Simulation summary

- baddeleyite (ZrO2), Cr_Zr defect, total spin moment of 0 μB in the +2 charge state and 1 μB in the +1 charge state: r²SCAN (remark: the same atoms are lower as another defect; the spin is unsure; a lower electronic state was found; such energies were too low in their lab check) vertical emission energy for radiative electron capture at charge state +2 2.84 eV
- baddeleyite-type HfO2, Cu_Hf defect, N↑ − N↓ equivalent to 2 μB at q = -1 and 1 μB at q = -2, higher-lying local minimum at q = -1: DD-r2SCAN (remark: such values missed their lab check) vertical emission energy for radiative electron capture at charge state -1 3.31 eV, vertical electron photoionization energy of the defect in charge state -2 6.07 eV
- α-quartz SiO2 (P3221), C_O-H_i, total spin moment of 1 μB in the 0 charge state and 0 μB in the -1 charge state: r²SCAN (remark: such energies were too low in their lab check) vertical emission energy for radiative electron capture at charge state 0 1.14 eV, vertical electron photoionization energy of the defect in charge state -1 3.44 eV, vertical emission energy for radiative hole capture at charge state -1 3.16 eV, vertical hole photoionization energy of the defect in charge state 0 5.47 eV
- 4H-SiC (P63mc), O_C defect, at the h site of C, total magnetic moment 0 μ_B for q = +2 and 1 μ_B for q = +1: HISS (remark: such values missed their lab check) vertical emission energy for radiative electron capture at charge state +2 0.62 eV, vertical electron photoionization energy of the defect in charge state +1 2.07 eV, vertical emission energy for radiative hole capture at charge state +1 1.61 eV, vertical hole photoionization energy of the defect in charge state +2 3.06 eV